First-principles data

Calculations on decohesion at a (111) layer of interstitial hydrogen atoms in cubic C in Fd-3m (36.48 H per nm² or 2 per primitive cell of the plane, neutral cell, cut between atomic planes 1.54 Å apart) with r2SCAN+rVV10 on r2SCAN geometries (remark: not checked against measurements; the guests by themselves already part the crystal) yield a change in relaxed cleavage energy per hydrogen atom (energy of segregation from the crystal to the cleaved surface, negative means embrittlement) of -1.77 eV, a relaxed (W_sep − W_sep,pure)/W_sep,pure of -97.4 % and a relaxed cleavage energy (sum over both faces) of 0.275 J m⁻².